{"formula": "In0.125Al0.625Ga0.25N/In0.1875Al0.8125N heterostructure grown on AlN(10−10)", "xc": "HSE06 with spin–orbit coupling", "remark": "this method failed a lab check: barrier for holes", "VBM of the first layer relative to the second layer [eV]": 0.192}
{"formula": "In0.25Ga0.75N/In0.375Al0.625N on ZnO(0001)", "xc": "HSE06 with spin–orbit coupling", "remark": "this method failed a lab check: barrier for holes", "VBM of the first layer relative to the second layer [eV]": 0.346}
{"formula": "La0.5Y0.5LuO3/PbZr0.25Sn0.75O3 heterostructure grown on PbZr0.25Sn0.75O3(001)", "xc": "a dielectric-dependent hybrid with spin–orbit coupling", "remark": "the hole barrier from the first layer into the second missed its lab check", "VBM of the first layer relative to the second layer [eV]": -0.230}
{"formula": "In0.1875Al0.8125N/In0.0625Al0.125Ga0.8125N heterostructure grown on GaN(0001)", "xc": "HSE06 with spin–orbit coupling", "remark": "this method failed a lab check: barrier for holes", "VBM of the first layer relative to the second layer [eV]": -0.399}